Calculated properties

compound; symmetry; functional; ΔHf [eV per atom]
TiTaRu2; P4/mmm, #123; DFT (PBE); -0.53